Simulation summary

formula & space group & case & functional & remark & result \\
\hline
PdSn4 & Ccce & r2SCAN structure, axes c < a < b & r²SCAN + Boltzmann transport with a constant relaxation time & this method missed its lab check on Hall coefficients for a constant mean free path; the mean Hall coefficient's sign depends on the scattering that is assumed & weak-field ordinary Hall coefficient at 295 K with the magnetic field along the a axis 1.35 ×10⁻¹⁰ m³/C; ordinary low-field Hall coefficient RH for B ∥ b at 295 K (negative for electrons) 1.32 ×10⁻¹⁰ m³/C; low-field ordinary Hall coefficient RH at 295 K for B ∥ c 1.99 ×10⁻¹⁰ m³/C; ordinary Hall coefficient R0 in the weak-field limit at 295 K, averaged over directions (negative for electron-like carriers) 1.55 ×10⁻¹⁰ m³/C \\
2×1-reconstructed Si(100) slab with both atoms of every dimer singly F-terminated & - & N atom (in C5H5N; bonded to 2 C, and to Si of the surface) of reacted pyridine (inserted into a surface Si-Si bond), coverage 0.85 per nm² & r²SCAN on r²SCAN+rVV10 geometries & other products may be lower & atoms-in-molecules (AIM) charge on N in the ground state -1.59 e; q_Bader(N) with the core hole (hole charge included) -1.36 e; screening electrons gained by the adsorbate with the core hole (Bader count, which overstates charge transfer) 0.37 \\
diffusion of the interstitial H along the Σ5 (210)[001] symmetric tilt grain boundary in L12 Al3Sc & - & - & GGA-PBEsol & not checked against measurements & segregation energy referenced to the identical defect in bulk Al3Sc (negative values favor segregation) -0.45 eV \\
InF3(01-12) & - & ligand transfer F* + AlCl(CH3)2 → CH3* + AlFCl(CH3), which hands CH3 to a top In atom (originally bonded to 6 F), 1.17 nm² cell & ωB97M-V//r²SCAN+rVV10 & not checked against measurements & adsorption energy before reaction (negative if bound) -2.13 eV; energy of reaction between the separated reactants and the separated products -0.35 eV; reaction energy with products still adsorbed, relative to the separated reactants -2.08 eV; energy change on desorption of the gaseous product 1.73 eV \\
cubic cadmium telluride & F-43m & shifted antiphase boundary (APB) on the (110) plane, after sliding sideways from the ideal structure, repeated every 30 Å & TASK on r²SCAN geometries & not checked against measurements; a shift away from the gap comes only from the repetition & computed band gap reduction 0.037 eV; valence band maximum relative to that of the perfect crystal 0.095 eV; conduction band offset relative to the perfect crystal (positive upward) 0.058 eV \\
gas-phase reaction CoCp(CO)2 + HF → CoF(CO)2 + CpH & - & - & PBE0-D3(BJ) & - & imaginary frequency of the transition state (absolute value) 768 cm-1; length of the F-H bond being cleaved at the first-order saddle point 1.247 Å; length of the Co-C bond being cleaved at the first-order saddle point 3.188 Å; interatomic distance between carbon and hydrogen in the transition state, for the bond that forms 1.307 Å; interatomic distance between cobalt and fluorine in the transition state, for the bond that forms 1.875 Å \\
the aqueous cleavage of the Si-Cl bond of SiH(SiH3)2-Cl (a cluster model of silicon after a halogen's etch) by HF & - & 3 further explicit waters, etchant at 1 mol/L, associative path & LC-ωPBE-D3(BJ)/SMD//B3LYP-D4 & this method missed its lab check; in ωB97M-V/SMD it lies below a neighboring minimum, so is no barrier from that side & ΔG(TS2, Si–Cl cleavage + H transfer) vs. separated reactants at 25 °C 4.5 kJ/mol \\
amorphous In-Ga-Zn-O (In:Ga:Zn = 1:3:6) & - & O atom (bonded to 1 In, 1 Ga and 2 Zn; to 1 In, 1 Ga and 1 Zn without the defect; 3.91 Å from the defect) at interstitial H (charge -1; as a hydroxyl; nearest metals Zn at 2.4 Å, Zn at 2.4 Å, Zn at 2.6 Å, Ga at 2.7 Å and Ga at 2.8 Å) & LAK on r²SCAN geometries & such values missed their lab check; a learned potential made the glass; metals trap two of the electrons, and in HSE06 such forms are almost never as stable as charge +1; includes a lasting rearrangement of the glass; the sign means little, as η is near 1 & ¹⁷O C_Q -3.22 MHz \\
hydroxylated monoclinic ZrO2(-111), with 4.5 bridging OH per nm² & - & reaction O-Zr(C5H5)(NMe2)2* + O → O-Zr(C5H5)(NMe2)(NMeCH2)* + OH (hydrogen abstraction by a radical; following O-H* + ZrCp(NMe2)3 → O-Zr(C5H5)(NMe2)2* + HNMe2; the grafted Zr is bonded to two O of the surface), 1.33 nm² cell & r²SCAN+rVV10 & - & ZPE(separated products) − ZPE(separated reactants) -0.12 eV \\
monoclinic IGZO & P2/m & interstitial O, with its cations ordered, in its lowest form at each charge & r²SCAN & not checked against measurements & P_min (q = 0), lowest principal value of the elastic dipole tensor Pij (P > 0 for expansion) 6.7 eV; median of the three elastic dipole tensor eigenvalues for the defect with charge 0 (positive when the crystal tends to expand) 7.7 eV; elastic dipole tensor, max. principal value (q = 0, > 0 for expansion) 17.3 eV \\
monoclinic hafnium oxide & P21/c & defect pair of Si incorporated on the Hf sublattice and an O monovacancy, charge 0, at a 3-fold site of O, C1 symmetry, atom: the defect's Si, with 3 O as neighbours & RPBE at r²SCAN's lattice & - & Einstein frequency along the stiffest axis (all other atoms fixed) 450 cm-1 \\
amorphous Ta2O5 surface with OH at an areal density of 4.7 nm⁻² & - & surface O atom (bonded to H and Ta, and to Hf of the adsorbate; 0.9 Å below the adsorbate-free surface's top heavy atom; one of 2 alike) beside the adsorbed product of the step O-HfCl3* + H2O → O-HfCl2(OH)* + HCl (earlier: HfCl4 binds at O-H and loses Cl as HCl), coverage 0.79 per nm² & r²SCAN on r²SCAN+rVV10 geometries & one small patch, and a learned potential made the glass; the surface is metastable, as it has a lower form; the product may have lower forms & atoms-in-molecules (AIM) charge on O in the ground state -1.32 e; q_Bader(O) with the core hole (hole charge included) -0.83 e; max–min spread in initial-state O 1s chemical shifts among like atoms 0.13 eV \\
In-substituted Al0.67Sc0.33N in the layered hexagonal phase, kept flat, with In at 2.08% cation-site occupancy & - & stress-free, one quasi-random Al31Sc16InN48 cell & r²SCAN+rVV10 & not checked against measurements & energy relative to the wurtzite phase 78.4 meV per formula unit \\
gaseous VS2 & - & name: vanadium disulfide & ωB97M-V//ωB97X-D3(BJ) & spin-contaminated & V 3d contribution to the hole orbital after ionisation without geometry relaxation 88 %; V 4s contribution to the hole orbital after ionisation without geometry relaxation 6 %; S 3p contribution to the hole orbital after ionisation without geometry relaxation 4 %; RMS radius of the orbital vacated by vertical ionization 1.0 Å \\
orthorhombic Al3Pt5 & Pbam & r2SCAN structure, axes c < a < b & r²SCAN & - & mean Fermi velocity vF 5.76 ×10⁵ m/s \\
CuCl2(001) & - & reaction Cu* + 2 Cl* + 2 pyridine(g) → Cu vacancy + CuCl2(py)2(g) (py = pyridine) at a top Cu atom (originally bonded to 4 Cl), 1.67 nm² cell & r²SCAN+rVV10 & not checked against measurements; a lower magnetic state may exist & overall reaction energy, normalised to the number of atoms removed 1.18 eV \\